[DFT (r2SCAN)] Hf-Mn-Au compound Hf3Mn2Au (space group P4/mmm, No. 123): maximum integrated spin magnetization within an atomic sphere = 3.16 μ_B
[DFT (r2SCAN)] Rb2Zn3GeP4 (space group C222): distance between the nearest germanium and phosphorus atoms = 2.38 Å, distance between the nearest zinc and phosphorus atoms = 2.45 Å, distance between the nearest rubidium and phosphorus atoms = 3.53 Å
[DFT (r2SCAN)] ScTi9N9 (scandium titanium nitride) (space group P-1, No. 2): DOS(E_F) = 0.40 per eV per atom
[DFT (r2SCAN)] Mo-Pd-Au compound MoPd2Au2 (space group P-3m1, No. 164): imaginary dielectric function ε_2 (interband only) at 0.5 eV = 70, imaginary dielectric function ε_2 (interband only) at 0.75 eV = 50, imaginary dielectric function ε_2 (interband only) at 1 eV = 47, imaginary dielectric function ε_2 (interband only) at 1.25 eV = 32, imaginary dielectric function ε_2 (interband only) at 1.5 eV = 26, imaginary dielectric function ε_2 (interband only) at 2 eV = 19
[r²SCAN + spin-orbit coupling] ordered Cs0.2K0.8I (space group Immm, No. 71): SOC-induced valence-band spin splitting = 0.00 meV, valence-band spin-splitting strength α_v = 0.00 eV Å, conduction-band spin splitting = 0.00 meV, spin-splitting coefficient α_CB = 0.00 eV Å
[r²SCAN shifted to the HSE06 gap] TbPS4 (space group I41/acd) (remark: 4f levels left out): absorption threshold for vertical transitions at α = 1 μm⁻¹ = 3.27 eV, calculated absorption edge offset above E_g = 0.05 eV, absorption threshold for vertical transitions at α = 10 μm⁻¹ = 4.12 eV, α_dir(589 nm) = 0.00 per μm, η_max of an ideal 0.5 μm thick solar cell (direct transitions only) = 2.2 %
[DFT (r2SCAN)] Ba-Au-In compound BaAu2In2 (space group Pnma, No. 62): unscreened free-carrier plasma energy ħω_p = 3.56 eV, minimum Drude plasma frequency over polarization directions = 2.97 eV, lowest volume plasmon energy E_p = 10.27 eV, localized surface plasmon resonance quality factor −ε_1/ε_2 at 633 nm = 0.85, fraction of incident sunlight absorbed by an opaque specimen = 35 %, luminous transmittance of a 10 nm thick film = 39 %
[DFT (r2SCAN)] Ba2Pt2InSn3 (space group Cm): reflectivity (450 nm) = 43 %, reflectivity (550 nm) = 44 %, reflectivity (633 nm) = 46 %, reflectivity (650 nm) = 46 %
[DFT (r2SCAN)] Ca6Cu2Si7 (calcium copper silicide) (space group C2/m, No. 12): volume-normalized absorption cross section of a small nanosphere in water (400–700 nm) = 15 μm²/μm³, volume-normalized absorption cross section of a small nanosphere in water (700–1350 nm) = 8.1 μm²/μm³
[r²SCAN+rVV10] C12H19NO3 (space group P1): electron effective mass at 4° from [110] = 3.5 mₑ, electron m* at 21° relative to the a axis = 12 mₑ
[r²SCAN+rVV10] rhombohedral Po: crystal density = 9.52 g cm⁻³ [measured: density 9.4 g/cm³ (β, simple rhombohedral)]
[DFT (r2SCAN)] BiNbNiSe3 (bismuth niobium nickel selenide) (space group P21/m, No. 11): real part ε_1 of the complex permittivity for 633 nm light = 6.1, absorptive part ε_2 of the complex permittivity for 633 nm light = 15
[r²SCAN+U+rVV10] RbNiIrCl6 (rubidium nickel iridium chloride) (space group P312, No. 149): average spin moment per Ni atom including induced moments = 2 μ_B
[DFT (r2SCAN)] alpha-KGdW2O8: bulk modulus K = 100 GPa
[r²SCAN+rVV10] InPo (space group P63/mmc): calculated band-gap energy (incl. SOC) = 0.00 eV
[DFT (r2SCAN)] Th-Mg-Zn compound ThMgZn4 (space group P6/mmm, No. 191): Zn–Zn nearest-neighbor distance = 2.50 Å, distance between the nearest magnesium and zinc atoms = 2.90 Å, distance between the nearest thorium and zinc atoms = 3.22 Å